DFT results

1. trigonal CaMgAu2Ga2 (P-3m1): DFT-r2SCAN zz component of the Au electric-field-gradient tensor in its principal axis system 20.5 ×10²¹ V/m², EFG asymmetry parameter η at the Au site 0.00, magnitude of e²qQ/h at the Au site 271 MHz, highest NQR transition frequency for Au 135 MHz
2. monoclinic RuIrSb6 (C2/m): r2SCAN+rVV10 zz component of the Ir electric-field-gradient tensor in its principal axis system 6.58 ×10²¹ V/m², EFG asymmetry parameter η at the Ir site 0.19
3. rhombohedral Au2GaBi (R-3m): DFT-r2SCAN zz component of the Au electric-field-gradient tensor in its principal axis system 1.10 ×10²¹ V/m², EFG asymmetry parameter η at the Au site 0.00, magnitude of e²qQ/h at the Au site 14.5 MHz, highest NQR transition frequency for Au 7.27 MHz
4. tetragonal SrCa2LaPt (P4/mmm): DFT-r2SCAN zz component of the Pt electric-field-gradient tensor in its principal axis system 39.8 ×10²¹ V/m², EFG asymmetry parameter η at the Pt site 0.00
5. trigonal Cs3SrHg2F9 (P-3m1): DFT-r2SCAN zz component of the Hg electric-field-gradient tensor in its principal axis system 0.43 ×10²¹ V/m², EFG asymmetry parameter η at the Hg site 0.00
6. RbAgAu2S2 (C2/m): r2SCAN+rVV10 zz component of the Au electric-field-gradient tensor in its principal axis system -48.3 ×10²¹ V/m², EFG asymmetry parameter η at the Au site 0.14, magnitude of e²qQ/h at the Au site 638 MHz, highest NQR transition frequency for Au 320 MHz
7. triclinic Tl2HgGe2Cl6 (P-1): r2SCAN+rVV10 zz component of the Hg electric-field-gradient tensor in its principal axis system 9.47 ×10²¹ V/m², EFG asymmetry parameter η at the Hg site 0.88, magnitude of e²qQ/h at the Hg site 88.6 MHz, highest NQR transition frequency for Hg 49.7 MHz
8. triclinic HgP15 (P-1): r2SCAN+rVV10 zz component of the Hg electric-field-gradient tensor in its principal axis system -30.9 ×10²¹ V/m², EFG asymmetry parameter η at the Hg site 0.57, magnitude of e²qQ/h at the Hg site 289 MHz, highest NQR transition frequency for Hg 152 MHz
9. triclinic La8Ir3Pt2 (P-1): DFT-r2SCAN zz component of the Pt electric-field-gradient tensor in its principal axis system -20.1 ×10²¹ V/m², EFG asymmetry parameter η at the Pt site 0.73
10. monoclinic La7Pt4Au (Cm): DFT-r2SCAN zz component of the Au electric-field-gradient tensor in its principal axis system -13.5 ×10²¹ V/m², EFG asymmetry parameter η at the Au site 0.25, magnitude of e²qQ/h at the Au site 179 MHz, highest NQR transition frequency for Au 90.5 MHz
11. hexagonal ordered Ba0.5Sr0.5Hg2 (P6/mmm): DFT-r2SCAN zz component of the Hg electric-field-gradient tensor in its principal axis system 34.2 ×10²¹ V/m², EFG asymmetry parameter η at the Hg site 0.00
12. tetragonal Cu2AuGeSe4 (I-42m): DFT-r2SCAN zz component of the Au electric-field-gradient tensor in its principal axis system 7.56 ×10²¹ V/m², EFG asymmetry parameter η at the Au site 0.00
13. triclinic Cu6AuAl2 (P-1): DFT-r2SCAN zz component of the Au electric-field-gradient tensor in its principal axis system 8.08 ×10²¹ V/m², EFG asymmetry parameter η at the Au site 0.89, magnitude of e²qQ/h at the Au site 107 MHz, highest NQR transition frequency for Au 60.2 MHz
14. La3RuAu (Pnma): DFT-r2SCAN zz component of the Au electric-field-gradient tensor in its principal axis system -22.5 ×10²¹ V/m², EFG asymmetry parameter η at the Au site 0.53
15. tetragonal Fe4IrGa (P4/mmm): DFT-r2SCAN zz component of the Ir electric-field-gradient tensor in its principal axis system -6.44 ×10²¹ V/m², EFG asymmetry parameter η at the Ir site 0.00, magnitude of e²qQ/h at the Ir site 127 MHz, highest NQR transition frequency for Ir 63.5 MHz
16. Mg3IrBi (Pmma): DFT-r2SCAN zz component of the Ir electric-field-gradient tensor in its principal axis system -25.8 ×10²¹ V/m², EFG asymmetry parameter η at the Ir site 0.40, magnitude of e²qQ/h at the Ir site 510 MHz, highest NQR transition frequency for Ir 262 MHz
17. tetragonal SrPt2Zn2 (I4/mmm): DFT-r2SCAN zz component of the Pt electric-field-gradient tensor in its principal axis system -17.2 ×10²¹ V/m², EFG asymmetry parameter η at the Pt site 0.00
18. tetragonal MgNiPt2 (I4/mmm): DFT-r2SCAN zz component of the Pt electric-field-gradient tensor in its principal axis system 17.0 ×10²¹ V/m², EFG asymmetry parameter η at the Pt site 0.00
19. Ni2PtCu3 (R-3m): DFT-r2SCAN zz component of the Pt electric-field-gradient tensor in its principal axis system 1.52 ×10²¹ V/m², EFG asymmetry parameter η at the Pt site 0.00
20. La2Cu3AuGa4 (P-4m2): DFT-r2SCAN zz component of the Au electric-field-gradient tensor in its principal axis system -5.59 ×10²¹ V/m², EFG asymmetry parameter η at the Au site 0.00
21. trigonal HgNpVI6 (P312): r2SCAN+U+rVV10 zz component of the Hg electric-field-gradient tensor in its principal axis system -3.32 ×10²¹ V/m², EFG asymmetry parameter η at the Hg site 0.00, magnitude of e²qQ/h at the Hg site 31.1 MHz, highest NQR transition frequency for Hg 15.5 MHz
22. Sc7Hf2 (P-31m): DFT-r2SCAN zz component of the Hf electric-field-gradient tensor in its principal axis system 5.28 ×10²¹ V/m², EFG asymmetry parameter η at the Hf site 0.00, magnitude of e²qQ/h at the Hf site 430 MHz, highest NQR transition frequency for Hf 92.2 MHz
23. Cs6Au2Br3Cl (C2/m): r2SCAN+rVV10 zz component of the Au electric-field-gradient tensor in its principal axis system 0.31 ×10²¹ V/m², EFG asymmetry parameter η at the Au site 0.22, magnitude of e²qQ/h at the Au site 4.14 MHz, highest NQR transition frequency for Au 2.09 MHz
24. orthorhombic Nb3Rh2Ir3 (Pmmm): DFT-r2SCAN zz component of the Rh electric-field-gradient tensor in its principal axis system 0.69 ×10²¹ V/m²